Computed values

trigonal ordered Ga0.5Al0.5Sb (P3m1, no. 156); LDA; volume: 28.1 Å³/atom
L12 Ag3Au (Pm-3m), on the lattice of Ag3In; WC; incompressibility: 93 GPa